DFT results

Q: What does PBE+D3(BJ) give for the (001) surface of rock-salt CaO (Fm-3m) (11.9 Å film) (remark: doubtful)?
A: The calculated energy gap is 3.58 eV.
Experiment gives bulk CaO (Fm-3m) a band gap of 6.9 eV (direct, optical).

Task: estimate the PBEsol result for the (100) AlGaInSb3 surface (Imm2, orthorhombic) (slab thickness = 8.9 Å).
Answer: calculated energy gap 0.61 eV

Task: estimate the r²SCAN+D3(BJ) result for Ga3H2P3 (R3m, rhombohedral).
Answer: calculated energy gap 1.75 eV

Task: estimate the PBE result for a 2D form of NbSe2 (P6_3/mmc, hexagonal) (2 ML).
Answer: calculated energy gap 0.00 eV
Measurements on bulk NbSe2 (P63/mmc) find a band gap of 0 eV (a metal, no gap).

Task: estimate the PBEsol result for the (010) surface of In3AlGa2P3As3 (Cm) (12.2 Å film).
Answer: calculated energy gap 0.97 eV

Task: estimate the HSEsol result for a 2D form of 1T-Se2Sn (P-3m1, trigonal) (2 ML).
Answer: calculated energy gap 1.23 eV
Experimentally, Se2Sn (P-3m1) has a band gap of 1.0 eV (n-type).

Task: estimate the revPBE result for Na2LiSc3N3Cl3 (Cm).
Answer: calculated energy gap 3.50 eV

Task: estimate the LDA result for a (110) surface slab of AuLuSn (thickness ≈ 7 Å, Zn substituted for the outermost Au) (remark: doubtful: the gap is so narrow that the bands may be crossed or inverted).
Answer: calculated energy gap 0.11 eV